Computed values

compound & system & theory & remark & result \\
\hline
aqueous reaction of H2O2 with Ge(GeH3)2(OH)-GeH3 (a model cluster for germanium) that oxidizes the Ge–Ge bond & oxidation by a one-step mechanism, 1 mol dm⁻³ etchant, 3 explicit water molecules added & ωB97M-V/C-PCM//B3LYP-D4 & this method missed its lab check & transition-state Gibbs free energy relative to separated reactants, formation of 2 Ge-O bonds with Ge-Ge and O-O cleavage at 25 °C 156.7 kJ mol⁻¹ \\
acid hydrolysis of the Cd–Se bond in the CdSe cluster model Cd(OH)(H2O)2-SeH by aqueous H3O⁺ & hydrolysis in 1 M etchant with 3 extra explicit solvent waters & ωB97M-V/C-PCM//B3LYP-D4 & this method missed its lab check; a structure keeps a stray imaginary mode; includes the metal's uptake of water; the metal may hold too few waters & Gibbs energy of the transition state relative to the separated reactants (2 Cd-O bonds form and Cd-Se breaks, 25 °C) -18.4 kJ/mol \\
scission by aqueous OH⁻ of the Ti–N bond in a TiF3-NHTi(OH)3 cluster modeling the oxidized surface of titanium nitride & hydrolysis in 1 M etchant with 3 extra explicit solvent waters & r²SCAN-D4/SMD//B3LYP-D4 & this method missed its lab check; no saddle was found, so a constrained structure stands in for it; includes the metal's uptake of water; the metal may hold too few waters; forms with a further bridge, which can be much lower, were left out & ΔGTS relative to the free reactants for Ti–N bond scission at 25 °C -115.7 kJ mol⁻¹ \\